Simulation summary

trigonal ZnMg$_2$O$_3$ (P$\bar{3}$m1), (0001) in-plane biaxial strain of +1% by rigid-ion Morse (force field) -> strain energy 2.054 meV per atom, average of the two in-plane principal stresses (tension taken as positive) 3.456 GPa
B2 PdCu (Pm$\bar{3}$m), (001) in-plane biaxial strain of -1% by MEAM (force field) -> strain energy 0.265 meV per atom, average of the two in-plane principal stresses (tension taken as positive) -0.306 GPa